Calculated properties

DFT (PBEsol) gives MoOs (space group P-6m2) a mean atomic volume of 15 Å3/atom.